Computed values

## Nb₃Te₄ (space group P6₃/m), (0001) in-plane biaxial strain of +1%
DFT (PBE) results
electronic density of states near the Fermi level (within about 0.4 eV): 0.429 states/eV per atom
energy relative to the unstrained structure: 0.950 meV per atom
average in-plane stress (σxx + σyy)/2 (tensile > 0): 0.834 GPa